First-principles data

We ran harmonic transition-state theory on r2SCAN+rVV10//rev-vdW-DF2 on splitting of chemisorbed HF into fluorine and hydrogen adatoms on Ru(0001) pre-covered by fluorine at 9.8 atoms/nm² (slab cell with a surface area of 1.02 nm²) (remark: the same calculation in rev-vdW-DF2 missed its lab check on clean surfaces' barriers; an adsorbed state may be short-lived; the barrier may be too high, as the path starts above the reactants' lowest state; the layer rearranges into a higher form than its reference, and a lower one may exist) and found that its base-10 logarithm of the forward reaction rate constant in s⁻¹ at 200 °C is -3.9, its base-10 logarithm of the forward reaction rate constant in s⁻¹ at 300 °C is -0.9 and its base-10 logarithm of the forward reaction rate constant in s⁻¹ at 400 °C is 1.3.

We ran harmonic transition-state theory on optB88-vdW//rev-vdW-DF2 on SiF3CH3* dissociation into CH3* and SiF3* on Mo(110) (remark: the same calculation in rev-vdW-DF2 missed its lab check on barriers; the saddle is mainly another motion than the bond's breaking) and found that its base-10 logarithm of the forward reaction rate constant in s⁻¹ at 200 °C is 5.7, its base-10 logarithm of the forward reaction rate constant in s⁻¹ at 300 °C is 6.6, its base-10 logarithm of the forward reaction rate constant in s⁻¹ at 400 °C is 7.2, its base-10 logarithm of the per-site reverse rate constant in s⁻¹ at 300 °C and unit coverages is -0.7 and its log10 of the reactive uptake coefficient per gas-surface collision at T = 300 °C is -5.5.

When the reaction C6H6* + O* → cyclo[CCHCHCHCHCH]* + OH* on Rh(211) is calculated with harmonic transition-state theory on optB88-vdW//rev-vdW-DF2 (remark: the same calculation in rev-vdW-DF2 missed its lab check on barriers), the 200 °C forward rate constant per site at unit coverages, log10(k/s⁻¹) is -0.3, the 300 °C forward rate constant per site at unit coverages, log10(k/s⁻¹) is 2.1, the 400 °C forward rate constant per site at unit coverages, log10(k/s⁻¹) is 3.7 and the base-10 logarithm of the per-site reverse rate constant in s⁻¹ at 300 °C and unit coverages is 3.4.

We ran harmonic transition-state theory on rev-vdW-DF2 on cyclo[CCCH2CHCCHCH2CH]_ad + O_ad → cyclo[CCCH2CHCCCH2CH]_ad + OH_ad on the (111) surface of Ir (remark: this method missed its lab check on barriers; a much lower path may exist) and found that its 200 °C forward rate constant per site at unit coverages, log10(k/s⁻¹) is -1.0, its 300 °C forward rate constant per site at unit coverages, log10(k/s⁻¹) is 1.5, its 400 °C forward rate constant per site at unit coverages, log10(k/s⁻¹) is 3.3 and its base-10 logarithm of the per-site reverse rate constant in s⁻¹ at 300 °C and unit coverages is 2.6.